| compound | symmetry | functional | result |
|---|---|---|---|
| monoclinic Mn₅Co | C2/m | DFT (r2SCAN) | states at the Fermi level per eV per atom of its element (Mn 3d) 0.40; states at the Fermi level per eV per atom of its element (Co 3d) 0.16 |
| orthorhombic VWAsP | Pmn2₁ | DFT (r2SCAN) | states at the Fermi level per eV per atom of its element (V 3d) 0.89; states at the Fermi level per eV per atom of its element (W 5d) 0.57; states at the Fermi level per eV per atom of its element (As 4s) 0.008; states at the Fermi level per eV per atom of its element (As 4p) 0.082; states at the Fermi level per eV per atom of its element (P 3p) 0.085 |
| orthorhombic MoRh₂ | Pnma | DFT (r2SCAN) | states at the Fermi level per eV per atom of its element (Mo 4d) 0.65; states at the Fermi level per eV per atom of its element (Rh 4d) 0.52 |
| SrScPt2 | P4/mmm | DFT (r2SCAN) | states at the Fermi level per eV per atom of its element (Sr 4d) 0.49; states at the Fermi level per eV per atom of its element (Sc 3d) 0.65; states at the Fermi level per eV per atom of its element (Pt 5d) 0.16 |
| orthorhombic BaIr₂Zn₃ | Cmcm | DFT (r2SCAN) | states at the Fermi level per eV per atom of its element (Ba 5d) 0.56; states at the Fermi level per eV per atom of its element (Ir 5d) 0.94; states at the Fermi level per eV per atom of its element (Zn 3d) 0.024 |
| tetragonal Mg₂Co | I4/mcm | DFT (r2SCAN) | states at the Fermi level per eV per atom of its element (Co 3d) 0.59 |
| La4GeSb2Se | P2/m | r2SCAN+rVV10 | states at the Fermi level per eV per atom of its element (La 5d) 0.11; states at the Fermi level per eV per atom of its element (La 4f) 0.024; states at the Fermi level per eV per atom of its element (Ge 4s) 0.001; states at the Fermi level per eV per atom of its element (Ge 4p) 0.22; states at the Fermi level per eV per atom of its element (Sb 5s) 0.00; states at the Fermi level per eV per atom of its element (Sb 5p) 0.085 |
| La2MgRh4As3 | P-4m2 | DFT (r2SCAN) | states at the Fermi level per eV per atom of its element (La 5d) 0.45; states at the Fermi level per eV per atom of its element (La 4f) 0.079; states at the Fermi level per eV per atom of its element (Rh 4d) 0.49; states at the Fermi level per eV per atom of its element (As 4s) 0.026; states at the Fermi level per eV per atom of its element (As 4p) 0.26 |
| orthorhombic NbPt₆Cu₅ | Cmmm | DFT (r2SCAN) | states at the Fermi level per eV per atom of its element (Nb 4d) 0.50; states at the Fermi level per eV per atom of its element (Pt 5d) 0.29; states at the Fermi level per eV per atom of its element (Cu 3d) 0.15 |
| orthorhombic La₂Zn₃Ga₅ | Ibam | DFT (r2SCAN) | states at the Fermi level per eV per atom of its element (La 5d) 0.37; states at the Fermi level per eV per atom of its element (La 4f) 0.092; states at the Fermi level per eV per atom of its element (Zn 3d) 0.010; states at the Fermi level per eV per atom of its element (Ga 4s) 0.039; states at the Fermi level per eV per atom of its element (Ga 4p) 0.21 |
| monoclinic HfTi₂Ni₂Pd₂As₄ | Pm | DFT (r2SCAN) | states at the Fermi level per eV per atom of its element (Hf 5d) 0.16; states at the Fermi level per eV per atom of its element (Ti 3d) 0.38; states at the Fermi level per eV per atom of its element (Ni 3d) 0.16; states at the Fermi level per eV per atom of its element (Pd 4d) 0.069; states at the Fermi level per eV per atom of its element (As 4s) 0.004; states at the Fermi level per eV per atom of its element (As 4p) 0.064 |
| tetragonal NiAu₄Zn₃ | P4/mmm | DFT (r2SCAN) | states at the Fermi level per eV per atom of its element (Ni 3d) 1.08; states at the Fermi level per eV per atom of its element (Au 5d) 0.071; states at the Fermi level per eV per atom of its element (Zn 3d) 0.006 |
| hexagonal TiCr₆P₄ | P-6m2 | DFT (r2SCAN) | states at the Fermi level per eV per atom of its element (Ti 3d) 0.61; states at the Fermi level per eV per atom of its element (Cr 3d) 0.53; states at the Fermi level per eV per atom of its element (P 3p) 0.092 |
| tetragonal AgZnIn₄ | P4/mmm | DFT (r2SCAN) | states at the Fermi level per eV per atom of its element (Ag 4d) 0.054; states at the Fermi level per eV per atom of its element (Zn 3d) 0.012; states at the Fermi level per eV per atom of its element (In 5s) 0.11; states at the Fermi level per eV per atom of its element (In 5p) 0.36 |
| cubic Sr₂Ca₆Ir | Fm-3m | DFT (r2SCAN) | states at the Fermi level per eV per atom of its element (Sr 4d) 1.12; states at the Fermi level per eV per atom of its element (Ca 3d) 0.50; states at the Fermi level per eV per atom of its element (Ir 5d) 0.11 |
| Zr3TaC2N2 | R-3m | DFT (r2SCAN) | states at the Fermi level per eV per atom of its element (Zr 4d) 0.43; states at the Fermi level per eV per atom of its element (Ta 5d) 0.45; states at the Fermi level per eV per atom of its element (C 2p) 0.13; states at the Fermi level per eV per atom of its element (N 2p) 0.12 |
| Pd5Zn3 | Pbam | DFT (r2SCAN) | states at the Fermi level per eV per atom of its element (Pd 4d) 0.20; states at the Fermi level per eV per atom of its element (Zn 3d) 0.008 |
| cubic Rh₂ZnIn | Fm-3m | DFT (r2SCAN) | states at the Fermi level per eV per atom of its element (Rh 4d) 0.49; states at the Fermi level per eV per atom of its element (Zn 3d) 0.010; states at the Fermi level per eV per atom of its element (In 5s) 0.031; states at the Fermi level per eV per atom of its element (In 5p) 0.14 |
| PuAlB4 | Pbam | DFT (r2SCAN) | states at the Fermi level per eV per atom of its element (Pu 6d) 0.030; states at the Fermi level per eV per atom of its element (Pu 5f) 0.57; states at the Fermi level per eV per atom of its element (Al 3p) 0.004; states at the Fermi level per eV per atom of its element (B 2p) 0.010 |
| tetragonal CaRuIrC₂ | I-4m2 | DFT (r2SCAN) | states at the Fermi level per eV per atom of its element (Ca 3d) 0.20; states at the Fermi level per eV per atom of its element (Ru 4d) 0.55; states at the Fermi level per eV per atom of its element (Ir 5d) 0.28; states at the Fermi level per eV per atom of its element (C 2p) 0.30 |
| rock-salt gadolinium monotelluride | - | r2SCAN+rVV10 | states at the Fermi level per eV per atom of its element (Gd 5d) 0.86; states at the Fermi level per eV per atom of its element (Gd 4f) 0.22; states at the Fermi level per eV per atom of its element (Te 5s) 0.006; states at the Fermi level per eV per atom of its element (Te 5p) 0.069 |
| orthorhombic CoRuSi | Pnma | DFT (r2SCAN) | states at the Fermi level per eV per atom of its element (Co 3d) 0.61; states at the Fermi level per eV per atom of its element (Ru 4d) 0.52; states at the Fermi level per eV per atom of its element (Si 3p) 0.099 |
| orthorhombic Hf₅Zr₅Ga₆ | Amm2 | DFT (r2SCAN) | states at the Fermi level per eV per atom of its element (Hf 5d) 0.99; states at the Fermi level per eV per atom of its element (Zr 4d) 1.03; states at the Fermi level per eV per atom of its element (Ga 4s) 0.006; states at the Fermi level per eV per atom of its element (Ga 4p) 0.13 |
| triclinic Ba₅In₅O₁₂ | P-1 | DFT (r2SCAN) | states at the Fermi level per eV per atom of its element (Ba 5d) 0.037; states at the Fermi level per eV per atom of its element (In 5s) 0.078; states at the Fermi level per eV per atom of its element (In 5p) 0.053; states at the Fermi level per eV per atom of its element (O 2p) 0.041 |